Relaxed structures from a DFT study of the reaction NH3* → NH2* + H* on Ru(10-15) precovered with 0.6 cymene per nm²

They can include metastable forms and reference structures, such as a clean host or a free molecule. Learned potentials proposed many of the starting structures, and made any amorphous part.

A slab (C10H14Ru100), relaxed in rev-vdW-DF2 with the first 50 atoms held:
124
Lattice="14.2115 0 0 -6.4626 11.9131 0 0 0 25" pbc="T T F"
Ru 7.378 0.919 6
Ru 6.086 3.301 6
Ru 4.793 5.684 6
Ru 3.501 8.067 6
Ru 2.208 10.449 6
Ru 0.273 0.148 6.134
Ru -1.02 2.53 6.134
Ru -2.312 4.913 6.134
Ru -3.605 7.296 6.134
Ru -4.897 9.678 6.134
Ru 4.793 1.058 6.803
Ru 3.501 3.441 6.803
Ru 2.208 5.824 6.803
Ru 0.916 8.206 6.803
Ru -0.377 10.589 6.803
Ru 11.899 0.287 6.937
Ru 10.607 2.67 6.937
Ru 9.314 5.053 6.937
Ru 8.022 7.435 6.937
Ru 6.729 9.818 6.937
Ru 2.208 1.198 7.607
Ru 0.916 3.581 7.607
Ru -0.377 5.963 7.607
Ru -1.669 8.346 7.607
Ru -2.962 10.729 7.607
Ru 9.314 0.427 7.741
Ru 8.022 2.81 7.741
Ru 6.729 5.192 7.741
Ru 5.437 7.575 7.741
Ru 4.144 9.957 7.741
Ru -0.377 1.338 8.411
Ru -1.669 3.72 8.411
Ru -2.962 6.103 8.411
Ru -4.254 8.485 8.411
Ru -5.547 10.868 8.411
Ru 6.729 0.567 8.544
Ru 5.437 2.949 8.544
Ru 4.144 5.332 8.544
Ru 2.852 7.714 8.544
Ru 1.559 10.097 8.544
Ru 11.25 1.477 9.214
Ru 9.957 3.86 9.214
Ru 8.665 6.242 9.214
Ru 7.372 8.625 9.214
Ru 6.08 11.008 9.214
Ru 4.144 0.706 9.348
Ru 2.852 3.089 9.348
Ru 1.559 5.471 9.348
Ru 0.267 7.854 9.348
Ru -1.026 10.237 9.348
Ru 8.674 1.619 10.011
Ru 7.373 4.002 10.004
Ru 6.085 6.389 10.01
Ru 4.797 8.771 10.012
Ru 3.506 11.153 10.014
Ru 1.57 0.851 10.113
Ru 0.278 3.235 10.123
Ru -1.014 5.612 10.122
Ru -2.309 7.998 10.122
Ru -3.6 10.38 10.122
Ru 6.079 1.759 10.797
Ru 4.787 4.139 10.798
Ru 3.497 6.523 10.797
Ru 2.201 8.905 10.797
Ru 0.909 11.292 10.797
Ru 13.172 0.977 10.943
Ru 11.88 3.369 10.945
Ru 10.598 5.751 10.926
Ru 9.301 8.119 10.946
Ru 7.999 10.51 10.944
Ru 2.186 4.267 11.649
Ru 0.891 6.65 11.648
Ru -0.401 9.039 11.649
Ru -1.696 11.42 11.649
Ru 10.586 1.119 11.734
Ru 3.476 1.886 11.652
Ru 9.285 3.488 11.714
Ru 7.987 5.888 11.717
Ru 6.711 8.265 11.734
Ru 5.413 10.645 11.751
Ru 0.877 2.015 12.331
Ru -0.39 4.383 12.328
Ru -1.667 6.806 12.317
Ru -2.997 9.203 12.323
Ru -4.302 11.556 12.331
Ru 7.967 1.242 12.473
Ru 6.671 3.623 12.472
Ru 5.385 6.005 12.473
Ru 4.091 8.389 12.474
Ru 2.798 10.773 12.474
Ru 12.602 2.182 13.092
Ru 11.293 4.58 13.142
Ru 10.012 6.971 13.144
Ru 8.697 9.374 13.092
Ru 7.41 11.734 13.093
Ru 5.489 1.432 13.237
Ru 4.193 3.82 13.237
Ru 2.896 6.2 13.234
Ru 1.607 8.58 13.237
Ru 0.314 10.96 13.235
H 8.875 3.885 14.811
C 9.619 4.682 14.895
C 9.136 6.049 14.962
H 8.056 6.202 15.031
C -2.316 5.414 15.14
C -2.794 6.794 15.101
H -2.044 7.58 15.215
H 8.791 8.881 15.185
H -2.983 9.659 15.2
C 10.955 4.339 15.262
C 10.041 7.115 15.306
H 10.622 2.214 15.448
H -1.266 5.249 15.395
H 12.354 2.702 15.527
C 11.317 2.988 15.808
C 9.552 8.427 15.898
C -3.556 9.457 16.12
H -3.994 10.413 16.442
H 11.288 2.986 16.913
H -2.859 9.119 16.904
H 7.917 7.497 17.032
C 8.769 8.172 17.195
H 8.385 9.119 17.599
H 9.43 7.716 17.948
